wurtzite AlAs, Ge_Al, 1 in 18; PBE (remark: doubtful); substitution energy E_sub 1.6 eV
Si, Ge_Si, 1 in 32; PBEsol; substitution energy E_sub 0.0 eV
CdZn2S2Te (space group P3m1), Sb_S (site 1 of 4), 1 in 12; PBEsol; substitution energy E_sub 2.0 eV
CaHgGeSb2 (space group P-6m2), Sc_Ca, 1 in 6; TPSS (remark: doubtful: it includes the strain energy of another functional's geometry); substitution energy E_sub 0.0 eV
CoNiSi4 (space group R-3m), Cu_Ni, 1 in 4; PBEsol; substitution energy E_sub 1.7 eV
3R-WS2 (space group R3m), P substituting for S (site 1 of 2), 1 in 24; r2SCAN+D3(BJ); substitution energy E_sub 1.9 eV
AlIn3NSb3 (space group R3m), Si_N, under +1.2% of biaxial strain in the (0001) plane (on the ordered crystal's own axes), 1 in 4; PBE+D3(BJ) (remark: doubtful: it includes the strain energy of another functional's geometry); substitution energy E_sub -0.1 eV
CsBrF4 (space group C2/m), Se substituting for Br (site 2 of 2), 1 in 4; revPBE (remark: doubtful: it includes the strain energy of another functional's geometry); substitution energy E_sub -1.3 eV